Calculated properties

Ca7Ga3N2 (space group No. 65) by DFT-PBEsol → shear modulus 34 GPa, Young's modulus 83 GPa
Ag2CdSiSe3S (space group No. 7) by r2SCAN+rVV10 → shear modulus 13 GPa, Young's modulus 36 GPa
La4NiSn8 (space group No. 25) by r2SCAN+rVV10 → shear modulus 37 GPa, Young's modulus 93 GPa
LaNdTe3 (space group No. 62) by r2SCAN+rVV10 → shear modulus 26 GPa, Young's modulus 68 GPa
Cu16Mg8PtGe7Te32 (space group I-42m) by r2SCAN+rVV10 → shear modulus 17 GPa, Young's modulus 46 GPa
Li4NiFe3(PO4)4 (space group No. 6) by r2SCAN+U → shear modulus 54 GPa, Young's modulus 139 GPa
Nb10C7 (space group No. 12) by DFT (LDA) → shear modulus 149 GPa, Young's modulus 374 GPa
TiMoN2 (space group No. 187) by DFT-r2SCAN → shear modulus 226 GPa, Young's modulus 550 GPa
Ta5Ga3 (space group No. 140) by DFT-PBEsol → shear modulus 93 GPa, Young's modulus 240 GPa
MgPtO3 (space group No. 161) by DFT-r2SCAN → shear modulus 95 GPa, Young's modulus 247 GPa
Ti5Nb3 (space group No. 25) by DFT-r2SCAN → shear modulus 31 GPa, Young's modulus 87 GPa
BiSc3S6 (space group No. 11) by r2SCAN+D4 → shear modulus 38 GPa, Young's modulus 97 GPa
MgHf2Ni9 (space group No. 166) by DFT-r2SCAN → shear modulus 77 GPa, Young's modulus 202 GPa
Mn2Fe3Ga3 (space group No. 47) by DFT-r2SCAN → shear modulus 62 GPa, Young's modulus 159 GPa
zinc-blende LiF (space group F-43m) by DFT-r2SCAN → shear modulus 22 GPa, Young's modulus 58 GPa [experimental value: LiF (Fm-3m): shear modulus 45.8 GPa (single crystal, geometric mean [C44(C11-C12)/2]^1/2 from single-crystal stiffnesses), Young's modulus 112 GPa]
magnesium thioaluminate (MgAl2S4) (space group No. 166) by DFT-r2SCAN → shear modulus 19 GPa, Young's modulus 47 GPa
Sr7MgW16O48 (space group No. 12) by r2SCAN+U → shear modulus 45 GPa, Young's modulus 117 GPa
WC-type ZrSe (space group No. 187) by DFT-r2SCAN → shear modulus 77 GPa, Young's modulus 193 GPa
LaRuSiN (space group No. 129) by DFT-r2SCAN → shear modulus 36 GPa, Young's modulus 93 GPa
Ag24CdSn7 (space group No. 44) by DFT-r2SCAN → shear modulus 27 GPa, Young's modulus 73 GPa
NiGe2 (space group Cmce) by DFT-r2SCAN → shear modulus 52 GPa, Young's modulus 136 GPa
Y3AsS2 (space group No. 164) by DFT-r2SCAN → shear modulus 57 GPa, Young's modulus 141 GPa
Li3Pt3As2 (space group Cmcm) by DFT-r2SCAN → shear modulus 36 GPa, Young's modulus 95 GPa
Ag2AuBr6 (space group No. 14) by DFT-r2SCAN → shear modulus 6 GPa, Young's modulus 15 GPa
C6H6ON2S2 (space group P21/c) by r2SCAN+rVV10 → shear modulus 4 GPa, Young's modulus 12 GPa
Ag2SiSe3 (space group No. 36) by DFT-r2SCAN → shear modulus 13 GPa, Young's modulus 36 GPa
ditungsten nitride (W2N) (space group No. 194) by DFT-r2SCAN → shear modulus 141 GPa, Young's modulus 376 GPa [experimental value: W2N (fcc, Fm-3m): Young's modulus 388 GPa (N-deficient film, residual compressive stress 1.78 GPa)]
Hf2Pd2Au (space group No. 63) by DFT (LDA) → shear modulus 60 GPa, Young's modulus 163 GPa
CsCuTeS3 (space group P213) by r2SCAN+rVV10 → shear modulus 7 GPa, Young's modulus 19 GPa
Tb2Ni2In (space group No. 65) by DFT-r2SCAN → shear modulus 38 GPa, Young's modulus 99 GPa
AlZr3N4 (space group No. 221) by r2SCAN+rVV10 → shear modulus 137 GPa, Young's modulus 346 GPa
Ag2GeTeS2 (space group Imm2) by r2SCAN+rVV10 → shear modulus 12 GPa, Young's modulus 35 GPa